AgCdGaTe2Se (Cc), -3% biaxial strain parallel to (100)
functional: PBEsol
strain energy: 14.11 meV/atom
average in-plane stress (σxx + σyy)/2 (tensile > 0): -2.525 GPa

c-BN, +1% biaxial strain parallel to (111)
functional: PET-OMat-S (machine-learned potential)
strain energy: 3.578 meV/atom
average in-plane stress (σxx + σyy)/2 (tensile > 0): 9.515 GPa

tetragonal CaTiO3 perovskite, sheared by +1.5% between the [100] and [001] axes
functional: rigid-ion Morse (force field)
strain energy: -1.317 meV/atom
shear stress τ: 1.934 GPa

Sc2AsSb (R-3m), +0.75% biaxial strain parallel to (10-10)
functional: PET-OMAD-S (machine-learned potential)
strain energy: 0.884 meV/atom
average in-plane stress (σxx + σyy)/2 (tensile > 0): 0.884 GPa

Ba5SrTi4O14 (Amm2), +1% strain along the [001] axis, no transverse cell relaxation
functional: rigid-ion Morse (force field)
strain energy: 0.836 meV/atom
tension-positive uniaxial stress: 1.854 GPa

Ti2GaN MAX phase, +0.75% axial strain in the [0001] direction
functional: PET-OMat-S (machine-learned potential)
strain energy: 0.538 meV/atom
tension-positive uniaxial stress: 1.728 GPa

In2HfBr2I4 (C2/m), +3% equibiaxial strain in (100), other strain components zero
functional: PBEsol
strain energy: 5.836 meV/atom
average in-plane stress (σxx + σyy)/2 (tensile > 0): 0.790 GPa

VNi5Cu2 (I4/mmm), +1.2% biaxial strain in the (001) plane
functional: MACE-MPA-0 (machine-learned potential)
strain energy: 2.549 meV/atom
average in-plane stress (σxx + σyy)/2 (tensile > 0): 2.925 GPa

Au2Ag2Ga (P4/mbm), -2% axial strain in the [110] direction
functional: MACE-MPA-0 (machine-learned potential)
strain energy: 1.635 meV/atom
tension-positive uniaxial stress: -1.363 GPa

Fe3CoMnNi (P4mm), -1.6% biaxial strain parallel to (001)
functional: MEAM (force field)
strain energy: 2.139 meV/atom
average in-plane stress (σxx + σyy)/2 (tensile > 0): -1.714 GPa

V4CdO10 (Amm2), +0.75% axial strain in the [001] direction
functional: SevenNet-0 (machine-learned potential)
strain energy: 0.110 meV/atom
tension-positive uniaxial stress: 0.302 GPa

rhombohedral BiAlO3, +2.4% axial strain in the [11-20] direction
functional: PBEsol
strain energy: 4.193 meV/atom
tension-positive uniaxial stress: 5.331 GPa